| Compound | Symmetry | Case | Theory | Mean density of states in a window of roughly ±0.2 eV centred on EF [states/eV per atom] | Average in-plane normal stress (+ tensile, − compressive) [GPa] |
|---|---|---|---|---|---|
| Hf3Mn2Pd | P4/mmm | -2% biaxial strain in the (110) plane | r²SCAN | 0.385 | -6.084 |